Simulation summary

compound & symmetry & theory & remark & mean distance d_avg of the 8 nearest atoms from the Pb site [Å] \\
\hline
SnPb2F8 & C2/m, no. 12 & hybrid DFT (HSE06) & - & 2.629 \\
ordered PbZn1.5Cd0.5O3 & C2, no. 5 & hybrid DFT (HSE06) & doubtful: two programs disagree under PBEsol & 2.760 \\